First-principles data

CdAs2O6 in P-31m, (10-12) surface by r²SCAN → ionization potential 7.6 eV
Zn3Ge5Re4O6N10 in #160, (11-20) face by r²SCAN → ionization potential 5.8 eV
AlSe (aluminum monoselenide) in #190, (0001) face by r2SCAN+rVV10 → ionization potential 5.8 eV
Al2SbAs in Pmn21, (010) surface by r2SCAN+rVV10 → ionization potential 5.0 eV
BeCd2MgS4 in #7, (010) face by r2SCAN+rVV10 → ionization potential 6.5 eV
ZnGaAl2SiN5 in P21, (10-3) surface by r²SCAN → ionization potential 5.6 eV
W3HfCs2O12 in #212, (100) face by r²SCAN → ionization potential 6.7 eV
BiLi2SbO6 in #17, (100) face by r²SCAN → ionization potential 5.9 eV
AlY3O6 in #36, (110) face by r²SCAN → ionization potential 5.4 eV
Pa2GeO6 in #2, (001) face by r²SCAN → ionization potential 6.2 eV
Ta3Lu2Ba6TlO18 in #147, (01-12) face by r²SCAN → ionization potential 4.3 eV
CuBSe2 in #115, (112) face by r2SCAN+rVV10 → ionization potential 5.0 eV